Calculated properties

| crystal | space group | case | functional | remark | result |
|---|---|---|---|---|---|
| rhombohedral Mg2O6ScTa | R3 | - | HSE06 hybrid DFT | - | theoretical energy gap 6.10 eV |
| orthorhombic AuBaLaPd | Pmmn | - | r²SCAN+rVV10 | - | formation energy -0.75 eV per atom |
| Rh3Ge2 | P-3m1 | - | r2SCAN meta-GGA | - | compression modulus 192 GPa |
| Mg3ZnIn8S16 | P2/m | - | r²SCAN+rVV10 | - | formation energy -0.98 eV per atom |
| monoclinic AlCa3S8ScSi | P2_1/m | - | r2SCAN meta-GGA | - | calculated density 2.36 g cm⁻³; E_hull (compound itself excluded from the hull) -1 meV per atom; atomization energy per atom 4.88 eV per atom |
| rhombohedral AgAs27IIn27 | R3 | - | HSE06 hybrid DFT | - | magnetization M 0.00 μ_B/atom |
| Cs3SiB11H2 | Cmcm | - | HSE06 hybrid DFT | - | theoretical energy gap 0.85 eV |
| In2HfI6 | P21/c | - | r²SCAN+rVV10 | - | calculated density 5.55 g cm⁻³; E_hull (compound itself excluded from the hull) -22 meV per atom; atomization energy per atom 3.12 eV per atom |
| monoclinic Al5Ba3KO12SiTe | P2 | - | HSE06 hybrid DFT | - | theoretical minimum direct band gap 3.44 eV; theoretical band-gap energy (incl. SOC) 3.25 eV |
| cinnabar (HgS) | P3121 | element: S | r²SCAN, initial state alone | - | site-averaged S 2p3/2 BE (initial-state approximation) 160.62 eV; site-to-site spread (max − min) of S 2p3/2 binding energies in the initial-state approximation 0.00 eV |
| orthorhombic AlLaN2 | Pnma | - | RPBE | - | C adsorption energy (RPBE) 3.06 eV |
| CuGaGe2P4 | Pc | interstitial H | the study of a defect (r²SCAN+rVV10, against HSE06's band edges) | - | mid-gap defect formation energy in the most favourable chemical-potential limit 1.88 eV |
| trigonal AgS14Zr7 | P-3 | - | r²SCAN+rVV10 | - | calculated density 3.97 g cm⁻³; atomization energy per atom 5.70 eV per atom; DOS at EF 0.298 per eV per atom |
| trigonal As8B9Ge4N9Si4 | P3m1 | V_N⁰, N-rich | r2SCAN meta-GGA | - | formation enthalpy 7.42 eV |
| hexagonal Al3Lu2Ru | P6_3/mmc | (21-30)-oriented surface | r2SCAN meta-GGA | - | E_surf 1.61 J m⁻² |
| rhombohedral Al16Gd6O48Si3Y6 | R3 | - | r2SCAN meta-GGA | - | calculated density 5.23 g cm⁻³; E_hull (compound itself excluded from the hull) 31 meV per atom; atomization energy per atom 6.74 eV per atom |
| monoclinic Ge5S6Tl2 | P2_1 | - | vdW-DF3-opt2 | - | formation energy -0.32 eV per atom |
| monoclinic CuP3Si2 | Cc | - | r2SCAN meta-GGA | - | calculated density 3.30 g cm⁻³; E_hull (compound itself excluded from the hull) -99 meV per atom; atomization energy per atom 4.18 eV per atom |
| tetragonal Cd8Mg7P32Si16Sn | P-4 | - | r²SCANh | - | magnetization M 0.00 μ_B/atom |
| MgGeP2 | I-42d | - | a search for surface states (r²SCAN+rVV10) | may differ on a face or cut of like energy | theoretical energy range of the band gap covered by surface states 0.49 eV; theoretical extent of occupied surface states into the band gap 0.00 eV; theoretical energy depth to which empty surface states extend into the bandgap 0.49 eV |
| Hf8CuAu3 | P4/mmm | (113) surface | r2SCAN meta-GGA | - | work function Φ 4.13 eV |
| rhombohedral BaGdO2 | R-3m | - | r2SCAN meta-GGA | with most of the surface rearranged | particle elongation (Gibbs–Wulff construction) 1.11; ECS flatness 1; percentage of total facet area from the dominant form in the equilibrium morphology 50 %; average surface energy γ_avg of the Wulff particle 0.56 J m⁻²; formation energy of a 5 nm nanoparticle -2.876 eV per atom; sphericity of the Wulff shape 0.95 |
| monoclinic LaP5 | P2_1/m | - | HSE06 hybrid DFT | - | theoretical minimum direct band gap 0.68 eV |
| tetragonal BiInO4 | P-42_1m | - | r2SCAN meta-GGA | - | compression modulus 155 GPa |